Calculated properties

r2SCAN run on rock-salt CrN (Fm-3m) finished: crystallographic density Dx = 6.17 g/cc, formation energy with respect to competing phases = -315 meV/atom, crystal binding energy relative to isolated atoms = 5.00 eV per atom; vs experiment: density = 6.12 g/cm³ (fcc), cohesive energy = 5.14 eV per atom (NaCl type)
RPBE run on (001)-oriented Ti29N35 surface (P-1), slab: large finished: DFT-RPBE adsorption energy E_ads of H = -0.64 eV, DFT-RPBE adsorption energy E_ads of Cl = -0.73 eV, ΔE_H* − ΔE_Cl* (RPBE) = 0.09 eV
r²SCAN+rVV10 run on Mg2Cd2Te3Se (C2) finished: formation energy = -0.8 eV per atom
r2SCAN run on Ti2O (Cmcm) finished: magnetization M = 0.0 μB/atom